Computed values

compound; space group; case; theory; theoretical band gap [eV]; expt.
Mg4RuCu3; P4/mmm; on the lattice of Mg4RuAg3; r²SCAN; 0.00; -
Fe3RuZn4; P4/mmm, #123; on the lattice of RuFe3Al4; PBEsol+DMFT; 0.00; -
ordered Hf2Fe2CuRhAl0.5In1.5; Fmm2, #42; +0.5% biaxial strain in the (001) plane; GGA-PBEsol; 0.00; -
CuSr; R-3m, #166; -; HSE; 0.00; -
TiMo3S2Te6; P3m1; at 1.5 GPa; r²SCAN+rVV10; 0.00; -
CGe; R3m, #160; -; GFN1-xTB (tight binding); 3.02; -
stannite Cu2SiTe4Zn; -; -; HSE; 1.13; band gap = 1.47 eV (tetragonal)
Bi2EuMg; I4/mmm, #139; -; v2-sregTM; 0.00; -
Ge2HfTa2; P4/mbm, #127; +2% uniaxial strain along [110]; HSEsol+SOC; 0.00; -
AuCa2IO2; R-3m, #166; +1.5% biaxial strain in the (10-10) plane, other dimensions held; HSE; 2.84; -
Ge2NiY6; P-62m, #189; +1% biaxial strain in the (10-10) plane; HISS; 0.00; -
BaSe3Si; C2/m, #12; -; EV93; 2.56; -